Simulation summary

1. Hf3Zr3MnTe2 in P-62m: DFT-r2SCAN hafnium 5d density of states at the Fermi energy per eV per hafnium atom 0.56, zirconium 4d density of states at the Fermi energy per eV per zirconium atom 0.65, manganese 3d density of states at the Fermi energy per eV per manganese atom 0.59, tellurium 5s density of states at the Fermi energy per eV per tellurium atom 0.007, tellurium 5p density of states at the Fermi energy per eV per tellurium atom 0.037
2. MgZr6Zn23 in Fm-3m: DFT-r2SCAN Fermi-level density of states 0.25 per eV per atom
3. La2Mo2O9 in P1: r²SCAN shifted to the HSE06 gap photon energy at which the direct absorption coefficient reaches 1 μm⁻¹ 4.21 eV, theoretical absorption onset relative to the band gap 0.06 eV, photon energy at which the direct absorption coefficient reaches 10 μm⁻¹ 4.59 eV, linear absorption coefficient (direct transitions, 589 nm) 0.00 per μm, theoretical maximum power conversion efficiency of a 0.5 μm thick solar cell from direct absorption 0.0 %
4. Y5In2Sn in I4/mcm: DFT-r2SCAN In–In nearest-neighbor distance 3.02 Å, NN Y–In separation 3.17 Å, NN Y–Sn separation 3.35 Å
5. Rh6Zn5B in Immm: DFT-r2SCAN free-carrier plasma frequency 5.52 eV, root-mean-square Fermi velocity 5.93 ×10⁵ m/s, resistivity–mean free path product (ρλ) 10.0 ×10⁻¹⁶ Ω m², ħω_p,min 5.18 eV, ħω_p (max) 5.99 eV, ρλ along the most favorable axis 8.91 ×10⁻¹⁶ Ω m²
6. ordered Sr0.5Ca0.5YSe2 in P2/m: r²SCAN+rVV10 number of electrons in occupied 4d states per Y atom 2.1, number of electrons in occupied 4p states per Se atom 5.0, selenium 4p band centre (filled states only, Fermi level at zero) -4.79 eV
7. Ca2TeAt2 in P-3m1: r²SCAN+rVV10 theoretical Eg (direct) 3.59 eV, theoretical SOC-corrected band gap 2.03 eV, theoretical spin-orbit-corrected direct band-gap energy 3.00 eV
8. Cu2ZrTeSeS in C2/m: DFT-r2SCAN Vzz at the Zr nucleus 4.44 ×10²¹ V/m², electric field gradient asymmetry η at the zirconium nucleus 0.43, magnitude of the Zr quadrupole coupling constant 18.9 MHz, frequency of the uppermost Zr NQR line 5.49 MHz, Vzz at the Te nucleus -12.1 ×10²¹ V/m², electric field gradient asymmetry η at the tellurium nucleus 0.34
9. C10H16N4Se3 in P21: r²SCAN+rVV10 number of electrons in occupied 4p states per Se atom 4.1, normalized first moment of the occupied Se 4p projected density of states about the VBM -1.79 eV
10. cinnabar-type HgSe in P3221: GW (G₀W₀@r²SCAN) theoretical Eg 1.49 eV; vs measured: HgSe (F-43m): band gap 0.0 eV (zero-gap material)
11. ErZnAsO in P4/nmm: DFT-r2SCAN ΔEf -2.06 eV atom⁻¹
12. Ra4Hf3S10 in I4/mmm: r²SCAN+rVV10 NN Hf–S separation 2.50 Å, NN Ra–S separation 3.21 Å
13. ordered MoTe1.5Se0.5 in Pm: r²SCAN+rVV10 imaginary part of the interband dielectric function at 0.5 eV 12, imaginary part of the interband dielectric function at 0.75 eV 14, imaginary part of the interband dielectric function at 1 eV 9.7, imaginary part of the interband dielectric function at 1.25 eV 8.7, imaginary part of the interband dielectric function at 1.5 eV 8.6, imaginary part of the interband dielectric function at 2 eV 9.2
14. W3O7F in Cmmm: r²SCAN+U elastic constant C11 474 GPa, elastic constant C12 207 GPa, elastic constant C13 49.4 GPa, elastic constant C22 469 GPa, elastic constant C23 43.2 GPa, elastic constant C33 868 GPa
15. Na(H3PO4)(H2PO4) in P21/c: DFT-r2SCAN ΔEf -1.77 eV atom⁻¹; vs measured: Na(H3PO4)(H2PO4) (phase not stated): formation enthalpy -670.6 kcal/mol, or -1.818 eV/atom (298 K)
16. Ba2PdAl7 in P-4m2: DFT-r2SCAN ε1 at 633 nm 0.47, imaginary part of the dielectric function at 633 nm 27
17. Ca2Pd4Sn3Bi in P-4m2: DFT-r2SCAN Vzz at the Ca nucleus 0.47 ×10²¹ V/m², electric field gradient asymmetry η at the calcium nucleus 0.82, magnitude of the Ca quadrupole coupling constant 0.466 MHz, frequency of the uppermost Ca NQR line 0.093 MHz, Vzz at the Bi nucleus -37.5 ×10²¹ V/m², electric field gradient asymmetry η at the bismuth nucleus 0.00
18. La3AcO4Cl4 in Pmm2: DFT-r2SCAN E(VB) − E(VB−1) 0.00 eV
19. Y6IrO12 in R-3: DFT-r2SCAN Bader volume averaged over Y sites 12.4 Å³, Bader volume averaged over Ir sites 10.9 Å³, Bader volume averaged over O sites 14.2 Å³
20. Li3PmTb2S6 in C2/m: DFT-r2SCAN NN Li–S separation 2.69 Å, NN Tb–S separation 2.75 Å, NN Pm–S separation 2.80 Å
21. Rb2PdI2Br2 in Pmm2: DFT-HSE06 theoretical Eg 1.90 eV
22. Sc8Cu2Au in C2/m: DFT-r2SCAN free-carrier plasma frequency 1.87 eV, root-mean-square Fermi velocity 2.22 ×10⁵ m/s, resistivity–mean free path product (ρλ) 36.9 ×10⁻¹⁶ Ω m², ħω_p,min 0.86 eV, ħω_p (max) 2.88 eV, ρλ along the most favorable axis 18.5 ×10⁻¹⁶ Ω m²
23. Ba3Al(BO3)3 in R-3: DFT-r2SCAN conduction-band effective mass 1.30 m_e
24. Co8Ir in I4/mmm: DFT-r2SCAN imaginary part of the interband dielectric function at 0.5 eV 60, imaginary part of the interband dielectric function at 0.75 eV 47, imaginary part of the interband dielectric function at 1 eV 34, imaginary part of the interband dielectric function at 1.25 eV 31, imaginary part of the interband dielectric function at 1.5 eV 28, imaginary part of the interband dielectric function at 2 eV 24